{"formula": "AgRhGeS4", "sg": "Imma", "case": "Sb substituting for S (next to 1 Ag, 1 Ge and 2 Rh), 1 in 16", "xc": "MS0", "remark": "doubtful", "net magnetic moment of the simulation cell (spin only) [Bohr magnetons]": 0.240, "max. atomic spin moment ms [Bohr magnetons]": 0.027}
{"formula": "ordered In0.625Ga0.125Al0.25As", "sg": "Pm", "case": "neutral In vacancy (V_In) (site 3 of 5), 32 atoms/cell", "xc": "LDA", "remark": "doubtful", "net magnetic moment of the simulation cell (spin only) [Bohr magnetons]": 0.472, "max. atomic spin moment ms [Bohr magnetons]": 0.216}
{"formula": "BaAlBO3F2", "sg": "P-62c", "case": "Cd substituting for Al, 1 in 6", "xc": "PBEsol", "net magnetic moment of the simulation cell (spin only) [Bohr magnetons]": 1, "max. atomic spin moment ms [Bohr magnetons]": 0.135}
{"formula": "B2PSb", "sg": "R3m", "case": "neutral interstitial F atom (F_i), 32 atoms/cell", "xc": "r²SCAN+D3(BJ)", "remark": "doubtful: the moment doesn't fit the electron count, so bands are partly filled on this k-mesh", "net magnetic moment of the simulation cell (spin only) [Bohr magnetons]": 0.778, "max. atomic spin moment ms [Bohr magnetons]": 0.073}
{"formula": "Al10Ge2O19", "sg": "Cmc21", "case": "P substituting for O (site 15 of 15), 1 in 38", "xc": "SCAN+rVV10", "net magnetic moment of the simulation cell (spin only) [Bohr magnetons]": 1, "max. atomic spin moment ms [Bohr magnetons]": 0.347}
{"formula": "Cs2PtP2", "sg": "C2/c", "case": "P-site C (C_P), site fraction 1/12", "xc": "AM05", "net magnetic moment of the simulation cell (spin only) [Bohr magnetons]": 0.999, "max. atomic spin moment ms [Bohr magnetons]": 0.138}
{"formula": "NiC4N2H8O4", "sg": "C2/m", "case": "O-site F (F_O), site fraction 1/8", "xc": "rVV10", "remark": "doubtful: the cell isn't fully relaxed", "net magnetic moment of the simulation cell (spin only) [Bohr magnetons]": 5, "max. atomic spin moment ms [Bohr magnetons]": 1.592}
{"formula": "CrFCl2", "sg": "Immm", "case": "Cl-site S (S_Cl), site fraction 1/16", "xc": "rVV10", "net magnetic moment of the simulation cell (spin only) [Bohr magnetons]": 1, "max. atomic spin moment ms [Bohr magnetons]": 2.450}
{"formula": "CrI3", "case": "Ti substituting for Cr in a sheet, 1 in 8", "xc": "r2SCAN", "net magnetic moment of the simulation cell (spin only) [Bohr magnetons]": 22, "max. atomic spin moment ms [Bohr magnetons]": 3.200}
{"formula": "Fe5B2Si", "sg": "I4/mcm", "case": "B-site Al (Al_B), site fraction 1/8", "xc": "OFR2", "remark": "doubtful", "net magnetic moment of the simulation cell (spin only) [Bohr magnetons]": 39.53}
{"formula": "sphalerite (zinc monosulfide)", "case": "Zn-site Co (Co_Zn), Co doping level: 25%", "xc": "PBEsol", "net magnetic moment of the simulation cell (spin only) [Bohr magnetons]": 3, "max. atomic spin moment ms [Bohr magnetons]": 2.128}
{"formula": "KGdS2", "sg": "R-3m", "case": "S-site N (N_S), N doping level: 12.5%", "xc": "TASK", "net magnetic moment of the simulation cell (spin only) [Bohr magnetons]": 27, "max. atomic spin moment ms [Bohr magnetons]": 6.762}
{"formula": "ilmenite-type calcium metastannate", "case": "Ca-site Cu (Cu_Ca), site fraction 1/8", "xc": "mTASK", "net magnetic moment of the simulation cell (spin only) [Bohr magnetons]": 1, "max. atomic spin moment ms [Bohr magnetons]": 0.660}
{"formula": "AgTlI2", "sg": "I4/mcm", "case": "neutral interstitial I (I_i), 32 atoms/cell", "xc": "r2SCAN", "net magnetic moment of the simulation cell (spin only) [Bohr magnetons]": 1, "max. atomic spin moment ms [Bohr magnetons]": 0.315}
{"formula": "ZnPbF6", "sg": "R-3", "case": "Zn-site Au (Au_Zn), site fraction 1/4", "xc": "rMS-RPBEl", "net magnetic moment of the simulation cell (spin only) [Bohr magnetons]": 1, "max. atomic spin moment ms [Bohr magnetons]": 0.663}
{"formula": "scheelite-type YVO4", "sg": "I41/a", "case": "Ni substituting for V, 25% Ni", "xc": "r2SCAN", "remark": "doubtful: two programs disagree under PBEsol", "net magnetic moment of the simulation cell (spin only) [Bohr magnetons]": 5, "max. atomic spin moment ms [Bohr magnetons]": 2.135}
{"formula": "BaCu3O4", "sg": "Cmmm", "case": "Cu-site W (W_Cu) (site 1 of 2), site fraction 1/12", "xc": "r²SCAN+rVV10", "net magnetic moment of the simulation cell (spin only) [Bohr magnetons]": 3.078, "max. atomic spin moment ms [Bohr magnetons]": 0.534}
{"formula": "SrTlSCl", "sg": "R3m", "case": "N substituting for S, 1 in 7", "xc": "r²SCAN+rVV10", "net magnetic moment of the simulation cell (spin only) [Bohr magnetons]": 1}
{"formula": "Li3LuBr6", "sg": "C2", "case": "neutral Lu vacancy (V_Lu), 50 atoms/cell", "xc": "r2SCAN", "net magnetic moment of the simulation cell (spin only) [Bohr magnetons]": 1, "max. atomic spin moment ms [Bohr magnetons]": 0.205}
{"formula": "6H-SiC", "sg": "P63mc", "case": "Cr substituting for Si (site 3 of 3), 1 in 24", "xc": "mBEEF", "net magnetic moment of the simulation cell (spin only) [Bohr magnetons]": 2, "max. atomic spin moment ms [Bohr magnetons]": 2.116}
{"formula": "NaAlPH", "sg": "P63mc", "case": "neutral P vacancy (V_P), 72 atoms/cell", "xc": "r²SCAN+D3(BJ)", "remark": "doubtful", "net magnetic moment of the simulation cell (spin only) [Bohr magnetons]": 0.500, "max. atomic spin moment ms [Bohr magnetons]": 0.014}
{"formula": "CrHfCN", "sg": "Cm", "case": "neutral C vacancy (V_C), 32 atoms/cell", "xc": "HSE06", "remark": "doubtful: the moment doesn't fit the electron count, so bands are partly filled on this k-mesh", "net magnetic moment of the simulation cell (spin only) [Bohr magnetons]": 1, "max. atomic spin moment ms [Bohr magnetons]": 3.125}
{"formula": "Ca3ZnMnO6", "sg": "R-3c", "case": "Zn-site In (In_Zn), site fraction 1/4", "xc": "r²SCAN+rVV10", "remark": "not the ground state; doubtful: the run may have ended in a false, metastable or unconverged electronic or spin state", "net magnetic moment of the simulation cell (spin only) [Bohr magnetons]": 11, "max. atomic spin moment ms [Bohr magnetons]": 2.470}
{"formula": "trigermanium tetranitride", "sg": "I41/amd", "case": "Ge-site Zn (Zn_Ge) (4-fold site), site fraction 1/12", "xc": "vdW-DF2", "remark": "doubtful: the moment doesn't fit the electron count, so bands are partly filled on this k-mesh", "net magnetic moment of the simulation cell (spin only) [Bohr magnetons]": 1.108, "max. atomic spin moment ms [Bohr magnetons]": 0.097}